Simulation summary

| compound | symmetry | case | theory | remark | result |
|---|---|---|---|---|---|
| tetragonal Fe6Co6PtNi | No. 99 | - | PBE | - | DOS near E_F (about ±0.4 eV) 0.850 states/eV per atom; near-E_F spin polarization -59.62 %; maximum site-projected spin moment 2.807 μ_B |
| L10-ordered IrMn | - | - | SCAN | - | DOS near E_F (about ±0.4 eV) 1.044 states/eV per atom; maximum site-projected spin moment 3.153 μ_B |
| orthorhombic NbW2MoS8 | No. 25 | biaxial ε_∥ = +1%, (010) plane | PBE | - | DOS near E_F (about ±0.4 eV) 0.224 states/eV per atom |
| Na9Ga4 | Cmcm | - | LDA | - | DOS near E_F (about ±0.4 eV) 0.405 states/eV per atom |
| trigonal Ta2WCo9 | No. 164 | - | rSCAN | - | DOS near E_F (about ±0.4 eV) 0.829 states/eV per atom |
| trigonal PbSi5C3Ge3 | No. 156 | +2.25% strain along [1-100], no Poisson relaxation | PBE | - | DOS near E_F (about ±0.4 eV) 0.099 states/eV per atom |
| tetragonal Cr2MoO9 | No. 123 | - | r2SCAN | - | DOS near E_F (about ±0.4 eV) 0.467 states/eV per atom; near-E_F spin polarization -1.94 %; maximum site-projected spin moment 0.107 μ_B |
| trigonal Ti3Ta5C4 | No. 156 | - | PBE | - | DOS near E_F (about ±0.4 eV) 0.643 states/eV per atom |
| ScFe3Mn3Sn6 | P6mm | +0.75% biaxial strain in the (0001) plane | PBE | doubtful: the average over energy may be far from the value at the Fermi level itself, and can even change the other way | DOS near E_F (about ±0.4 eV) 0.700 states/eV per atom |
| Co3NiSi8 | Pm-3m | at 12 GPa | AM05 | - | DOS near E_F (about ±0.4 eV) 0.273 states/eV per atom |
| trigonal Ag5Cu2Sn5 | No. 156 | - | r2SCAN | - | DOS near E_F (about ±0.4 eV) 0.378 states/eV per atom |
| hexagonal Ca3FeN3 | No. 176 | biaxial ε_∥ = +0.5%, (0001) plane | r2SCAN | - | DOS near E_F (about ±0.4 eV) 0.221 states/eV per atom; maximum site-projected spin moment 2.064 μ_B |
| monoclinic WTiSi2 | No. 6 | ε_[100] = +0.8%, uniaxial | PBE | - | DOS near E_F (about ±0.4 eV) 0.557 states/eV per atom |
| cubic palladium diselenide (PdSe2) | No. 205 | - | PBE | - | DOS near E_F (about ±0.4 eV) 0.563 states/eV per atom; G_H 17.22 GPa; Young's modulus (Voigt–Reuss–Hill average) 48.36 GPa; elastic constant C11 97.86 GPa; elastic constant C12 77.26 GPa; elastic constant C44 24.29 GPa |
| orthorhombic ZrWC | No. 69 | - | LDA | - | DOS near E_F (about ±0.4 eV) 0.523 states/eV per atom |
| Hf2VN3 | P-3m1 | +2.4% biaxial strain in the (11-20) plane, other dimensions held | PBEsol | - | DOS near E_F (about ±0.4 eV) 0.501 states/eV per atom; strain energy 21.61 meV atom⁻¹; avg. in-plane stress (+ = tension) 13.32 GPa |